First-principles data

HSE06+D3 predicts that C₂N₄O₄Te₃ (C2/c) has a theoretical band gap of 1.33 eV.
TPSSh gives C₁₀H₆Se₂ (P1̄) (at 1 gigapascals) a theoretical band gap of 2.83 eV.
DFT (PBEsol) predicts that Sc₂Ba₂O₅ (P4/mmm) has a theoretical band gap of 1.53 eV.
HISS+SOC predicts that V₂CSb (P6₃/mmc) (biaxially strained by +4.5% in the (0001) plane) has a theoretical band gap of 0.00 eV.